Computed values

Within r²SCAN, Y2SiS5 [P21/c] is found to have an electron effective mass along b of 1.0 m_0, an electron m* at 10° relative to the a axis of 1.3 m_0 and an electron m* at 10° relative to the a–b plane normal of 1.9 m_0.
Within r²SCAN, YPdSb2 [P4/nmm] is found to have an average net Bader charge per Y atom of 1.70 e, an average net Bader charge per Pd atom of -0.65 e and an average net Bader charge per Sb atom of -0.53 e.
Within r²SCAN, Co$_{5}$Pt [No. 189] is found to have an interband part of Im ε(ω) at a photon energy of 3 eV of 17 and an interband part of Im ε(ω) at a photon energy of 5 eV of 5.5.
B$_{5}$Ca$_{2}$Fe$_{3}$ [No. 5] was studied in r²SCAN, where its shear modulus G equals 68.9 GPa, its Young's modulus equals 174 GPa, its Poisson's ratio (μ) equals 0.26, its theoretical density equals 4.15 g cm⁻³, its incompressibility K equals 117 GPa and its universal anisotropic index equals 2.0.